Crystal, Space group, System, Functional, Remark, Result
K₃NaCu₂As₂, No. 6, "neutral As monovacancy (9-fold site), 32-atom cell", GGA-PBEsol, doubtful, cell spin magnetic moment 0.000 μ_B; largest on-site spin moment 0.000 μ_B
WMoC, No. 29, "(100) surface, 9.0 Å film", GGA-PBEsol, -, workfunction 4.4 eV
ScPd₄Au₅, No. 2, "(001) surface, 12.1 Å film", r²SCAN, -, average nearest-neighbor distance ⟨dNN⟩ 2.745 angstrom; film thickness (nucleus to nucleus) 10.93 angstrom; shortest interatomic distance 2.607 angstrom
Fe₄Pt₂Pd₃, No. 12, -, HSE12s, -, magnetic moment 1.7 μB per atom
La3Rh2In2Ga, Amm2, -, r²SCAN, -, B0 61 GPa
Pd3AgTe, P21/m, "(010) surface, 4.7 Å film", r²SCAN, -, workfunction 4.4 eV
La₄Pd₂Sn₅, No. 12, -, vdW-DF-C09, -, N(E) within ~0.4 eV of EF 0.531 states/eV per atom
K₂Ca₂AsP, No. 99, -, PBEsol+D3(BJ), -, theoretical band gap Eg 1.4 eV
Rb2CuAuCl6, I4/mmm, "(100) surface, 7.0 Å film", LDA, doubtful: it includes the strain energy of another functional's geometry, surface energy 0.3 J/m^2
Ca₂CdSb₂, No. 62, "(001) surface, 8.7 Å film", SevenNet-l3i5+D3(BJ) (machine-learned potential), -, surface energy 0.7 J/m^2
Sc3Pd2Zn, P4/mmm, "(110) surface, 4.7 Å film", HSEsol, doubtful: it includes the strain energy of another functional's geometry, surface energy 1.4 J/m^2
iron monostannide (FeSn), -, "slab cut parallel to the (10-11) plane, about 8 Å thick, with In for the outermost Sn", HSE, -, magnetic moment 1.4 μB per atom